## tetragonal Ti2TaCo3 (space group P4/mmm, #123), Nb-on-Ti substitution, substituted fraction x = 1/8
r²SCAN results
ΔE_sub: 1.1 eV